First-principles data

- Au3Cu5 (#65), biaxial ε_∥ = -1.2%, (001) plane: r2SCAN density of states within about 0.2 eV of the Fermi level 0.299 states/eV per atom, energy relative to the unstrained cell 1.816 meV/atom, mean in-plane stress, positive in tension -1.797 GPa
- Sr3PdAs4 (#71), biaxial ε_∥ = -1.2%, (001) plane: SOGGA density of states within about 0.2 eV of the Fermi level 0.308 states/eV per atom, energy relative to the unstrained cell 2.189 meV/atom, mean in-plane stress, positive in tension -1.065 GPa
- SrMgAg (#139): PBEsol density of states within about 0.2 eV of the Fermi level 0.720 states/eV per atom, Drude plasma energy (mean over directions) 4.750 eV, Drude plasma energy (in the basal plane) 5.274 eV, Drude plasma energy (along c) 3.472 eV, resistivity times mean free path, ρλ (mean over directions) 14.49 10⁻¹⁶ Ω m², resistivity times mean free path, ρλ (in the basal plane) 12.12 10⁻¹⁶ Ω m²
- TiAg2 (#63): r2SCAN (remark: not the ground state) density of states within about 0.2 eV of the Fermi level 0.452 states/eV per atom, spin polarisation near the Fermi level 15.53 %, largest spin moment on one atom 0.691 μB, energy relative to the P4/nmm structure 61.57 meV/atom
- ZnPtAl5 (P4/mmm): r2SCAN density of states within about 0.2 eV of the Fermi level 0.358 states/eV per atom
- Hf2AlO (#194), using the Ti2AlO cell parameters: PBEsol density of states within about 0.2 eV of the Fermi level 0.432 states/eV per atom
- Ga5N4As (#44), using the Al5N4As cell parameters: PBEsol density of states within about 0.2 eV of the Fermi level 0.073 states/eV per atom
- Ba2CoAl (#160), using the Ba2CoGa cell parameters: PBEsol density of states within about 0.2 eV of the Fermi level 1.083 states/eV per atom, mean Fermi velocity 2.182 10⁵ m/s
- Mn2N (#194), +3.6% biaxial (0001) strain at constant perpendicular cell length: LDA density of states within about 0.2 eV of the Fermi level 0.865 states/eV per atom
- NbPt (P4/mmm): HSE06 density of states within about 0.2 eV of the Fermi level 0.427 states/eV per atom, mean Fermi velocity 7.562 10⁵ m/s, shear modulus (Hill average) 135.3 GPa, Young's modulus (Hill average) 345.1 GPa, elastic constant C11 504.3 GPa, elastic constant C12 83.14 GPa
- CoPdCu2N (#123), biaxial ε_∥ = -1.5%, (001) plane: r2SCAN+SOC (remark: doubtful) density of states within about 0.2 eV of the Fermi level 0.664 states/eV per atom
- CaHfIr2Al (I-4m2): r2SCAN density of states within about 0.2 eV of the Fermi level 0.468 states/eV per atom, Drude plasma energy (mean over directions) 3.735 eV, Drude plasma energy (in the basal plane) 3.518 eV, Drude plasma energy (along c) 4.134 eV, resistivity times mean free path, ρλ (mean over directions) 18.32 10⁻¹⁶ Ω m², resistivity times mean free path, ρλ (in the basal plane) 20.94 10⁻¹⁶ Ω m²